Formula; Space group; Theory; Total magnetic moment per atom [μB/atom]
rhombohedral NbMoC2; R-3m; r2SCAN; 0.00
cubic Sr2HgPb; Fm-3m; r2SCAN; 0.00